Calculated properties

Ag7TaO6 [R3] was studied in OFR2, where its electron band mass equals 0.47 m_0.
Within HISS+SOC, K2NaTa3O9 [No. 164] is found to have an electron band mass of 0.41 m_0.